compound, symmetry, method, remark, result
Tm2Te4O11, "C2/c, no. 15", r²SCANh, 4f moments left out, magnetization M 0.00 μB/atom
CsNd3Se4, "P63/mmc, no. 194", r²SCAN+rVV10, -, density 6.10 g/cm³; energy relative to the most stable decomposition products 6 meV per atom; N(E_F) 0.36 per eV per atom